First-principles data

r2SCAN+rVV10 gives the Al-ended LiAlO$_2$(101) (γ-LiAlO2 structure)/NiAl(110) interface (remark: this method failed a lab check: a work of adhesion's change between two substrates) a work of separation (WoS) of 1.40 J m-2, a work of adhesion (capped at twice the metal surface energy) of 1.40 J m-2 and a Young–Dupré contact angle of 107 deg.

r2SCAN+rVV10 predicts that R3c ZnSnO$_3$(11$\bar{2}$0) grown on P4$_2$/mnm MgF$_2$(100) has a work of interfacial separation of 2.15 J m-2, a shortest interatomic distance across the interface of 1.96 Å and a potential step due to the interface dipole of -0.185 eV.

r2SCAN+rVV10 predicts that C2/m BaBiO$_3$(10$\bar{1}$) grown on Pna2$_1$ BiInO$_3$(010) has a work of interfacial separation of 1.48 J m-2, a shortest interatomic distance across the interface of 2.09 Å and a potential step due to the interface dipole of -0.776 eV.

r2SCAN+rVV10 predicts that Fd$\bar{3}$m C(100) grown on Fm$\bar{3}$m AgCl(100) has a work of interfacial separation of 1.71 J m-2 and a shortest interatomic distance across the interface of 1.81 Å.

r2SCAN+rVV10 predicts that R-3m SrSn2As2(0001) on P63/mmc Mg(0001) has a work of interfacial separation of 0.512 J m-2, a shortest interatomic distance across the interface of 2.98 Å and a contact potential difference V$_{CPD}$ of -0.191 eV.

r2SCAN+rVV10 predicts that P2/c ScNbO$_4$(110) grown on I$\bar{4}$2d CuGaS$_2$(110) has a work of interfacial separation of 0.975 J m-2, a shortest interatomic distance across the interface of 1.91 Å and a potential step due to the interface dipole of -0.900 eV.

r2SCAN+rVV10 gives Pm-3m KZnF3(110) on P42/mnm SnO2(100) a work of interfacial separation of 1.55 J m-2, a shortest interatomic distance across the interface of 2.00 Å and a potential step due to the interface dipole of -0.847 eV.

r2SCAN+rVV10 gives P-6m2 LiPd(0001) on I4/mmm Ba2ZrS4(001) (remark: this method failed a lab check: work of separation) a work of interfacial separation of 1.04 J m-2.

r2SCAN+rVV10 predicts that Pna2$_1$ CdP$_2$(100) grown on P$\bar{3}$1m CaSb$_2$O$_6$(10$\bar{1}$2) has a work of interfacial separation of 1.26 J m-2, a shortest interatomic distance across the interface of 1.61 Å and a potential step due to the interface dipole of -0.516 eV.

r2SCAN+rVV10 gives Fm-3m Ir(110) on Pm-3m TaIr3(110), fit 2 a work of interfacial separation of 7.56 J m-2, a shortest interatomic distance across the interface of 2.74 Å and a contact potential difference V$_{CPD}$ of 0.944 eV.

r2SCAN+rVV10 gives I4$_1$/amd TiO$_2$(101) grown on F$\bar{4}$3m InP(110) a work of interfacial separation of 0.181 J m-2, a shortest interatomic distance across the interface of 1.63 Å and a potential step due to the interface dipole of 0.907 eV.

r2SCAN+rVV10 gives I4/mmm K$_2$HgO$_2$(001) grown on F$\bar{4}$3m InP(100) a work of interfacial separation of 0.534 J m-2, a shortest interatomic distance across the interface of 2.07 Å and a potential step due to the interface dipole of -2.33 eV.

r2SCAN+rVV10 gives F-43m NbFeSb(100) on Pbam PbZrO3(001) a work of interfacial separation of 1.94 J m-2, a shortest interatomic distance across the interface of 1.90 Å and a potential step due to the interface dipole of 0.479 eV.

r2SCAN+rVV10 predicts that Fm$\bar{3}$m Ag(111) grown on Fm$\bar{3}$m LaMg$_3$(111) has a work of interfacial separation of 1.99 J m-2, a shortest interatomic distance across the interface of 2.56 Å and a contact potential difference V$_{CPD}$ of 0.723 eV.

r2SCAN+rVV10 predicts that P63/mmc CaIn2P2(0001) on I-42d CuBS2(110) has a work of interfacial separation of 0.982 J m-2, a shortest interatomic distance across the interface of 2.33 Å and a potential step due to the interface dipole of -0.161 eV.

r2SCAN+rVV10 predicts that Fm$\bar{3}$m Ni(100) grown on Pnma CaMnO$_3$(010) (remark: this method failed a lab check: work of separation) has a work of interfacial separation of 3.25 J m-2.